First-principles data

| crystal | space group | functional | result |
|---|---|---|---|
| Fr2NaAcI6 | Fm-3m | r2SCAN+rVV10 | shortest Na–I distance 3.06 Å; shortest Ac–I distance 3.21 Å; shortest Fr–I distance 4.43 Å |
| Ba-Sr-Mg-Zn compound Ba₅Sr₂MgZn₂ | P4/mbm | r2SCAN meta-GGA | shortest Ba–Zn distance 3.44 Å; shortest Sr–Zn distance 3.67 Å; shortest Ba–Mg distance 3.82 Å |
| Sc6SeO12 | R-3 | r2SCAN meta-GGA | shortest Se–O distance 1.81 Å; shortest Sc–O distance 2.02 Å |
| Rb2NiWS4 | Fddd | r2SCAN+rVV10 | shortest W–S distance 2.23 Å; shortest Ni–S distance 2.24 Å; shortest Rb–S distance 3.39 Å |
| FeVO₄ (iron vanadium oxide) | C2/m | r2SCAN+U | shortest V–O distance 1.65 Å; shortest Fe–O distance 1.92 Å |
| ZrMnGe₂ (zirconium manganese germanide) | P4/nmm | r2SCAN meta-GGA | shortest Mn–Ge distance 2.56 Å; smallest germanium–germanium separation d_min 2.71 Å; shortest Zr–Ge distance 2.83 Å |
| Ba₂PdZn₄Si₃ (barium palladium zinc silicide) | P4̄m2 | r2SCAN meta-GGA | shortest Pd–Zn distance 2.56 Å; shortest Zn–Si distance 2.56 Å; shortest Ba–Si distance 3.38 Å |
| Fr₃TlAs₂ (francium thallium arsenide) | Ibam | r2SCAN+rVV10 | shortest Tl–As distance 2.82 Å; shortest Fr–As distance 3.61 Å |
| Mg-Pd-Pt-Ag compound MgPdPtAg | Pmmm | r2SCAN meta-GGA | shortest Mg–Pt distance 2.78 Å; shortest Pd–Ag distance 2.78 Å |
| ordered Mg₀.₅Zn₀.₅Pt | Cmmm | r2SCAN meta-GGA | shortest Mg–Pt distance 2.69 Å; shortest Pt–Zn distance 2.69 Å |
| FrSr2Nb3O10 | P4/mmm | r2SCAN meta-GGA | shortest Nb–O distance 1.76 Å; shortest Sr–O distance 2.62 Å; shortest Fr–O distance 3.25 Å |
| PaPt2Al | P63/mmc | r2SCAN meta-GGA | shortest Pt–Al distance 2.64 Å; shortest Pa–Pt distance 2.95 Å |